Computed values

Formula & System & Functional & Remark & Molecular adsorption energy (negative if bound) [eV] \\
\hline
methylated amorphous SiO2 (a model of SiOCH), with 2.8 Si-CH3 and 1.4 OH per nm² & H2 adsorbed on a full inhibitor layer of pivalic acid (bound by tBuCOOH + OH* → C5H9O2* + H2O; 0.7 per nm²), 1.45 nm² cell & optB88-vdW//r²SCAN+rVV10 & r2SCAN+rVV10 missed its lab check on layers' densities and losses; one patch of a glass that a learned potential made; the slab may have a lower form & -0.15 \\
amorphous Si$_{3}$N$_{4}$ surface with 4.3 NH$_{2}$ nm⁻² and 4.3 NH nm⁻² & FC6H4NH2 adsorbed, slab cell with a surface area of 1.16 nm² & rev-vdW-DF2//r²SCAN+rVV10 & not checked against measurements; one patch of a glass that a learned potential made; the reference surface relaxed to a lower form; the slab has a lower form & -0.84 \\